Within PBE, monoclinic CoPtSi<sub>2</sub> (0 0 1) (No. 4) (14.1 Å film) is found to have a DOS within ~0.2 eV of E<sub>F</sub> of 0.342 states/eV per atom.
Within LDA, an iron-on-titanium substitution (Fe<sub>Ti</sub>) in a sheet of TiSSe (14.3% Fe) (remark: doubtful) is found to have a valence band maximum below the vacuum level of 6.34 eV.
Within WC, orthorhombic ordered Sn<sub>0.5</sub>Ge<sub>0.5</sub>O<sub>2</sub> (No. 65) is found to have a theoretical band gap E<sub>g</sub> of 0.32 eV.
cubic RuRh<sub>3</sub> (No. 221) was studied in PBE, where its mean atomic volume equals 14.1 Å^3/atom.
Within LDA, orthorhombic ordered Zr<sub>0.5</sub>Ti<sub>0.5</sub>Si (No. 26) is found to have a DOS within ~0.2 eV of E<sub>F</sub> of 0.289 states/eV per atom.
Within PBE, a neutral vacancy on the strontium sublattice (V<sub>Sr</sub>) (12-fold site) in tetragonal Ba<sub>3</sub>Sr<sub>3</sub>GaBiO<sub>2</sub> (No. 115) (30-atom cell) is found to have an average outward displacement of the defect's nearest neighbors of 0.276 Å and a maximum host-atom displacement of 0.526 Å.
Within PBE, a (001) film of LaSb (about 13 Å thick, with Sc for the outermost La) is found to have a mean nearest-neighbor separation of 3.036 Å, a thickness excluding van der Waals radii of 9.694 Å and a shortest interatomic distance between a substituted site and the remainder of the film of 2.872 Å.
trigonal CdZnSSe (11-20) (No. 156) (6.0 Å film) was studied in LDA, where its E<sub>vac</sub> − E<sub>CBM</sub> equals 3.81 eV.
monoclinic ordered In<sub>0.75</sub>Ga<sub>0.25</sub>P (0 1 0) (No. 8) (10.2 Å film) was studied in PBE+D3 (remark: doubtful: it includes the strain energy of another functional's geometry), where its specific surface energy equals 0.77 J m-2.
monoclinic Si<sub>2</sub>CGe (0 1 0) (No. 8) (6.9 Å film) was studied in MACE-MPA-0 (machine-learned potential), where its specific surface energy equals 1.10 J m-2.
Within PET-MAD-S 1.6 (machine-learned potential), B2 KI (1 1 0) (15.4 Å film) is found to have a specific surface energy of 0.16 J m-2. When KI (Fm-3m) is measured, the surface energy is 0.139 J/m² ((001) face, extrapolated to 0 K, cleavage or contact angle).
tetragonal TiBrCl (No. 129) was studied in PBE (remark: without LO-TO splitting), where its highest optical phonon frequency at Γ equals 221 cm-1.